Calculated properties

We ran PBEsol on the open [11-2] step on the (111) surface of Rh [#225] (mean for Rh atoms coordinated by 9 atoms within 3.20 Å, non-reconstructed (465) vicinal with single-height steps separating terraces of width 13.3 Å) and found that its outward displacement from the bulk site (normal to the vicinal surface) is -0.05 Å, its mean change in its bond lengths from the bulk is -0.6 % and its centre of its occupied d states (relative to the Fermi level) is -2.57 eV.
When the type-B ledge (close-packed, with a triangular microfacet as its riser) on the (111)-oriented surface of NiSi2 (fluorite structure, unreconstructed, terrace ending in a whole Si-Ni-Si layer, one layer high, from the vicinal (331) surface with terraces 7.7 Å wide, third lowest-energy edge termination in PBEsol at midway chemical potentials, whose least coordinated atom is Si with 4 neighbours, with 1 more Si atom per period than the crystal and its terraces would have, mean over the Si atoms with 7 neighbours within 2.80 Å) is calculated with PBEsol, the outward displacement from the bulk site (normal to the vicinal surface) is 0.02 Å and the mean change in its bond lengths from the bulk is -0.4 %.